First-principles data

Task: estimate the r2SCAN+rVV10 result for Zr(NMe2)4 adsorbed on fluorinated monoclinic HfO2(-111), with 18.3 F per nm² (coverage 0.76 × 10¹⁴ cm⁻², molecular state) (remark: the surface is metastable, as it has a lower form; a bond of the surface opens).
Answer: shortest Zr-F bond length between adsorbate and surface 2.26 Å, shortest N-Hf bond length between adsorbate and surface 2.19 Å, largest-magnitude change in Zr-N bond length on adsorption (signed) 0.351 Å, largest-magnitude change in C-N bond length on adsorption (signed) 0.038 Å and largest-magnitude change in C-H bond length on adsorption (signed) -0.013 Å

Q: What does r2SCAN+rVV10 give for ZrCl4 adsorbed on β-Si3N4(0001) with 6.0 F and 6.0 NH per nm² (coverage 0.67 per nm², intact)?
A: The shortest Zr-F bond length between adsorbate and surface is 2.42 Å and the largest-magnitude change in Zr-Cl bond length on adsorption (signed) is 0.050 Å.